{"formula": "elemental silver", "sg": "R3̄m", "xc": "SCC-DFTB (tight binding)", "density of states N(E) averaged over approximately EF ± 0.2 eV [states/eV per atom]": 0.349, "⟨vF⟩ [10⁵ m/s]": 10.95}
{"formula": "MoGeC₂(112̄0) slab", "sg": "P3m1", "case": "8.0 Å thick", "xc": "PBE", "remark": "doubtful: it includes the strain energy of another functional's geometry", "γ_surf [J/m^2]": 1.82}
{"formula": "Cu₂InAlO₄(010) slab", "sg": "C2/m", "case": "7.6 Å thick", "xc": "PBEsol", "ionization potential (IP) [eV]": 4.60}
{"formula": "Au3AgIn", "sg": "P3m1", "case": "(11-20) surface, 9.2 Å film", "xc": "PBE", "work function Φ [eV]": 4.62}
{"formula": "KIn₃(110) slab", "sg": "Fm3̄m", "case": "5.4 Å thick", "xc": "PBE", "remark": "doubtful: it includes the strain energy of another functional's geometry", "γ_surf [J/m^2]": 0.08}
{"formula": "Cu", "sg": "Fm-3m", "xc": "optB88-vdW", "density of states N(E) averaged over approximately EF ± 0.4 eV [states/eV per atom]": 0.277}
{"formula": "Na₂CuTiS₄", "sg": "P6̄m2", "case": "vanadium incorporated on the Ti sublattice, 1/4 substitution", "xc": "PBEsol", "remark": "doubtful", "density of states N(E) averaged over approximately EF ± 0.4 eV [states/eV per atom]": 0.547}
{"formula": "GeSi₄C₅", "sg": "P3m1", "case": "Al incorporated on the Si sublattice (site 2 of 4), 1/16 substitution", "xc": "optB88-vdW", "remark": "doubtful: it includes the strain energy of another functional's geometry", "energy of substitution [eV]": 1.12}